Formula, Space group, Theory, Remark, Computed band gap [eV], expt.
KWO(P2O7), P21/c, HSE06 hybrid DFT, -, 2.91, -
TlInC2O6, C2/c, r2SCAN meta-GGA, -, 4.59, -
C8H18O12U, P-1, HSE06 hybrid DFT, -, 4.58, -
barium actinium plutonium nitride Ba3Ac2PuN6, C2/m, HSE06 hybrid DFT, -, 1.00, -
SrFe3Cr9O19, P63/mmc, r2SCAN+U, -, 0.75, -
Zn2GdPrAs2O2, P4mm, HSE06 hybrid DFT, 4f levels left out, 1.67, -
lithium manganese bromide LiMnBr3, P2_1/m, HSE06 hybrid DFT, -, 4.68, -
C5H6AgNO3, P2_1, HSE06 hybrid DFT, -, 4.87, -
barium praseodymium indium selenide Ba2PrInSe5, Cmc2_1, r2SCAN+rVV10, 4f levels left out, 1.45, -
AgYOTe, P4/nmm, HSE06 hybrid DFT, -, 2.10, -
Li4O3H3I, P2_1/m, HSE06 hybrid DFT, -, 5.61, -
cesium iridium oxide Cs4IrO4, I4/m, HSE06 hybrid DFT, -, 2.27, -
Cd5TeS4, I-4m2, HSE06 hybrid DFT, -, 1.37, "CdS0.8Te0.2 (alloy): optical gap = 2.0 eV (film, direct allowed transition, Tauc plot)"
barium tungsten nitride Ba3WN3, P6_3/m, HSE06 hybrid DFT, -, 0.00, -
calcium tantalum nitride Ca3TaN3, Cmcm, HSE06 hybrid DFT, -, 1.19, -
Hf2VCr3 intermetallic, R-3m, r2SCAN meta-GGA, -, 0.00, -
dysprosium holmium thulium nitride DyHoTm2N4, P2/m, HSE06 hybrid DFT, 4f levels left out, 0.93, -
AgK2PS4, P-1, HSE06 hybrid DFT, -, 3.42, -
K4La3PaS8, R-3m, HSE06 hybrid DFT, -, 0.00, -
FeClF6, P2_1, HSE06 hybrid DFT, -, 5.05, -
C12H10N4, P2_1/c, HSE06 hybrid DFT, -, 3.41, -
Eu2ZnB2O6, C2/m, r2SCAN meta-GGA, -, 0.42, -
RhPtZn2 intermetallic, Fm-3m, r2SCAN meta-GGA, -, 0.00, -
rubidium strontium thorium oxide Rb2SrThO4, P2/m, HSE06 hybrid DFT, -, 4.50, -
TiZnSn intermetallic, Cmmm, r2SCAN meta-GGA, -, 0.00, -
barium magnesium bismuth antimonide Ba2MgBiSb, Cmc2_1, HSE06 hybrid DFT, -, 1.19, -
LuRh3 intermetallic, Pm-3m, HSE06 hybrid DFT, -, 0.00, -
TlTe2O6, Fd-3m, HSE06 hybrid DFT, -, 0.00, -
K2LiTe2, C2/m, r2SCAN+rVV10, -, 1.50, -
silver tin chloride Ag2SnCl6, R-3, HSE06 hybrid DFT, -, 3.23, -
calcium cerium plutonium nitride Ca3CePu2N6, C2/m, HSE06 hybrid DFT, -, 1.34, -
Gd2HfO5, Pnma, HSE06 hybrid DFT, -, 5.43, -